First-principles data

Task: estimate the HSE06+D3(BJ) result for C2H18HgN2O12S2 [P-1] (1 GPa).
Answer: theoretical smallest direct gap 5.471 eV and hole mass (harmonic mean over directions) 3.194 m_e

Q: What does hybrid DFT (HSE06) give for the Mo-Ir-Au compound MoIrAu [P21/m]?
A: The energy of formation is 0.08 eV/atom.